First-principles data

Compound	Space group	System	Method	Computed E_gap (HOMO-LUMO) [eV]	net μ_spin per cell [μ_B]	Largest local magnetic moment (spin contribution) [μ_B]
In2BaO4	#227	neutral Ba vacancy defect (VBa), 28-atom cell	RS-DDH	2.055	2	0.452